Computed values

According to PBEsol on HSE06 geometries, a N–Ta defect pair (N_{O}–Ta_{Zr}) in monoclinic ZrO2 in #14 (charge +1, spin 1/2, on the O site with 3 Zr at a mean 2.09 Å, about C1 symmetry, nucleus: Zr with 6 O at 2.03 to 2.26 Å and 1 N at 2.25 Å, 2.25 Å from the atom with the most spin) (remark: hardly checked against measurements for such a metal; this charge is never the stable one; the isotropic part is numerically unsure by about 3 MHz; the isotropic part lacks core polarization) has a ⁹¹Zr isotropic hyperfine coupling constant of 7.03 MHz.